First-principles data

compound; system; method; remark; net number of Ru atoms deposited per unit area per cycle at 100 °C [atoms/nm²]
thermal ALD of Ru on Ru(0001) from Ru3(CO)12, then NH3; doses: 10 Pa for 2 s then 100 Pa for 10 s, with 5 s purges; a mean-field microkinetic model on r²SCAN+rVV10//rev-vdW-DF2 (worse than guessing on published processes); "this model missed its lab check; the model has no sink for the precursor's carbon, so any that stays limits growth; no growth of Ru; that may be false, as this functional puts deposition too far uphill; not yet steady"; 0.15